Formula; Case; Theory; IAO charge on Zn [e]; Mean charge on an ammine (NH3) ligand from intrinsic atomic orbital analysis [e]; Average H2O ligand charge (IAO) [e]; IAO partial charge of the OH ligand [e]; IAO partial charge of the most positively charged hydrogen atom [e]
aqueous [Zn(NH3)2(OH)(H2O)2]⁺ ion; trigonal bipyramidal, singlet; ωB97M-V/SMD//B3LYP-D4 with no outer waters; 1.53; 0.11; 0.04; -0.84; 0.426